First-principles data

PBE gives Hf4CAs4 (I4/mmm) (remark: doubtful: it includes the strain energy of another functional's geometry) an E_form of -0.3 eV per atom.

PBEsol predicts that LaYAl2O6 (I-42m) (-3.6% uniaxial strain along [100]) has a theoretical smallest direct gap of 3.322 eV.

AM05 gives a nanosheet of SnZrSe4 a density of electronic states g(E) within roughly 0.2 eV on either side of the Fermi level of 0.216 states/eV per atom.

HSE06 predicts that Pb2ZrTiO6 (Pmm2) has a theoretical Eg of 3.6 eV.

HSE06 gives Ti2SrPbO6 (P4/mmm) (in the unit cell of PbCaTi2O6) a theoretical smallest direct gap of 2.761 eV.

PBE gives ZnHgSe2 (P-4m2) (remark: doubtful) a polycrystalline shear modulus in the Voigt-Reuss-Hill approximation of 18.59 GPa, a modulus of elasticity (Hill average) of 49.54 GPa, a C11 of 77.67 GPa, a C12 of 27.24 GPa, a C13 of 41.88 GPa and a C33 of 66.18 GPa.

PBE predicts that ordered Hf0.5Ti0.5GeO4 (I-4m2) has an E_form of -2.3 eV per atom.

SevenNet-l3i5 (machine-learned potential) gives PbZrSi2Ge4 (Pm) (remark: doubtful: it relaxed to a cell whose proportions differ from the given one's by over 8%) a minimum optical phonon frequency ω_min at the Γ point (imaginary modes negative) of 28.07 cm^-1.